Simulation summary

We ran DFT-HSE06 on a neutral O vacancy (next to 2 Co) in Ba2LaCo2TaO8 [P4/mmm] (28-atom cell, from the pure elements) (remark: doubtful: it includes the strain energy of another functional's geometry) and found that its E_f is 4.78 eV.

We ran rVV10 on a neutral H interstitial in PdF5 [C2/c] (36-atom cell, Pd-rich) and found that its E_f is -2.90 eV.

When a V_{Hf}^0 center (15-fold site) in Hf10PtSb5 [C2] (32-atom cell, from the pure elements) is calculated with DFT-r2SCAN, the E_f is 1.90 eV.

We ran DFT-r2SCAN on a V_{Ge}^0 center (site 8 of 11) in SnGe15 [Amm2] (32-atom cell, Sn-rich) (remark: doubtful) and found that its E_f is 2.80 eV.

When a N_{i}^0 center in Pd4GaAl3 [R3] (32-atom cell, from the pure elements) is calculated with DFT-r2SCAN (remark: doubtful), the E_f is 1.99 eV.

We ran vdW-DF2 on a V_{C}^0 center (next to 6 Ti) in HfTi2C2N [P3m1] (54-atom cell, from the pure elements) (remark: doubtful: it includes the strain energy of another functional's geometry) and found that its E_f is 1.36 eV.

We ran DFT-r2SCAN on a Sn_{Zn}^0 center in a sheet of SnZnSeTe (36-atom cell, from the pure elements) and found that its E_f is 1.13 eV.

When a neutral Sn-on-As antisite in Ba2GaSnAs [P-1] (30-atom cell, from the pure elements) is calculated with DFT-HSE06 (remark: doubtful: it includes the strain energy of another functional's geometry), the E_f is 2.27 eV.

We ran DFT-r2SCAN on a V_{Cu}^0 center (site 1 of 2) in PtNiCu2 [I-4m2] (32-atom cell, from the pure elements) (remark: doubtful: the cells may be in different spin or electronic states, so their differences needn't come from the stated change) and found that its E_f is 0.89 eV.

We ran r2SCAN+SOC on a Ca_{Zn}^0 center in Ca2Rh3Zn [R-3m] (24-atom cell, from the pure elements) and found that its E_f is 1.78 eV.

We ran DFT-HSE06 on a V_{Hg}^0 center (site 2 of 3) in HgZnTe2 [P1] (24-atom cell, from the pure elements) (remark: doubtful: it includes the strain energy of another functional's geometry) and found that its E_f is 2.23 eV.

When a neutral B-on-Si antisite in T2-Ta5B2Si [I4/mcm] (32-atom cell, from the pure elements) is calculated with DFT-PBEsol, the E_f is 1.46 eV.

We ran DFT-PBEsol on a Se_{Mo}^0 center in WMoSe4 [R3m] (24-atom cell, from the pure elements) (remark: doubtful: it includes the strain energy of another functional's geometry) and found that its E_f is 5.01 eV.

We ran PET-MAD-S 1.6 (machine-learned potential) on a V_{Mg}^0 center in MgCu2 [P63/mmc] (36-atom cell, Cu-rich) and found that its E_f is 1.48 eV.

We ran DFT-r2SCAN on a neutral As vacancy (site 1 of 2) in Ga5PAs2Sb2 [P1] (30-atom cell, from the pure elements) (remark: doubtful) and found that its E_f is 3.53 eV.

When a V_{Al}^0 center (3-fold site) in Ba4CaAl5Sn [P-6m2] (33-atom cell, from the pure elements) is calculated with DFT-PBEsol, the E_f is 1.09 eV.

We ran WC on a neutral Ga vacancy (8-fold site) in Sr2MgPt4Ga3 [P-4m2] (40-atom cell, from the pure elements) (remark: doubtful: it includes the strain energy of another functional's geometry) and found that its E_f is 2.05 eV.

When a V_{Se}^0 center in KAuCdSe2 [P-1] (30-atom cell, from the pure elements) is calculated with r2SCAN+SOC (remark: doubtful: it includes the strain energy of another functional's geometry), the E_f is 2.09 eV.

We ran DFT-r2SCAN on an Ar_{i}^0 center in 2H-tungsten disulfide [P63/mmc] (24-atom cell, W-rich) (remark: doubtful: it includes the strain energy of another functional's geometry) and found that its E_f is 3.79 eV.

When a W_{Mo}^0 center (next to 4 S and 2 Te) in W2Mo2S5Te3 [Pm] (24-atom cell, from the pure elements) is calculated with rVV10, the E_f is 0.37 eV.

We ran DFT-r2SCAN on a V_{Ti}^0 center in titanium trialuminide (TiAl3) [R-3m] (36-atom cell, Ti-rich) and found that its E_f is 2.53 eV.

We ran PBEsol+D3(BJ) on a H_{i}^0 center in In5GaN6 [P2] (24-atom cell, from the pure elements) (remark: doubtful: it includes the strain energy of another functional's geometry) and found that its E_f is 0.64 eV.

When a neutral Ir vacancy (site 3 of 3) in Ca2Ir4ZnGe3 [P-4m2] (30-atom cell, from the pure elements) is calculated with DFT-r2SCAN, the E_f is 0.96 eV.

We ran rVV10 on a V_{In}^0 center (site 2 of 5) in In5GaSe6 [P3m1] (36-atom cell, from the pure elements) (remark: doubtful) and found that its E_f is 2.39 eV.

We ran MS2 on a C_{i}^0 center in Mg2Rh2Si [P4/mbm] (40-atom cell, from the pure elements) (remark: doubtful: it includes the strain energy of another functional's geometry) and found that its E_f is 1.67 eV.

We ran DFT-r2SCAN on a neutral Mo vacancy (next to 9 Mo and 5 Ta) in TaMo [P4mm] (24-atom cell, Ta-rich) and found that its E_f is 3.84 eV.

When a Zr_{Y}^0 center in Y2Zr2N3 [P-1] (35-atom cell, from the pure elements) is calculated with DFT (LDA) (remark: doubtful: it includes the strain energy of another functional's geometry), the E_f is 0.18 eV.

When a V_{Mo}^0 center in Ta2W2MoN5 [P-6m2] (40-atom cell, from the pure elements) is calculated with DFT-HSE06 (remark: doubtful: it includes the strain energy of another functional's geometry), the E_f is -1.90 eV.

We ran DFT-r2SCAN on a V_{Ge}^0 center (site 2 of 2) in Y2Ge [P31m] (27-atom cell, Y-rich) and found that its E_f is 1.04 eV.

We ran DFT-PBEsol on an Ag_{Al}^0 center (next to 3 Ag and 9 Al) in Ag3Al5 [P2/m] (32-atom cell, Ag-rich) and found that its E_f is -0.05 eV.

When a v_{V}^0 center (next to 2 Rh and 6 V) in V8Rh [I4/mmm] (27-atom cell, Rh-rich) is calculated with vdW-DF3-opt2 (remark: doubtful: it includes the strain energy of another functional's geometry), the E_f is 2.77 eV.

We ran DFT-r2SCAN on a neutral Si vacancy (next to 4 Si) in Si3C [P-3m1] (32-atom cell, Si-rich) (remark: doubtful) and found that its E_f is 0.68 eV.